Simulation summary

Within MACE-MPA-0 (machine-learned potential), CaBiS2Br (C2/m) is found to have a K$_0$ of 29 GPa.
Within N12-SX, the (100) facet of Hg$_3$SSe$_2$ (Cmc2$_1$, orthorhombic) (slab thickness = 19.2 Å) is found to have a calculated E$_{gap}$ of 0.74 eV.
Within DFT-HSE06, SrGeN2 (P21/c) is found to have a calculated E$_{gap}$ of 3.95 eV.
Within LAK, a neutral missing Sn atom (3-fold site) in PbCdSn$_2$S$_4$ (Pm, monoclinic) (supercell size: 32 atoms, reference: pure elements) (remark: doubtful: it includes the strain energy of another functional's geometry) is found to have a defect formation energy of -0.09 eV.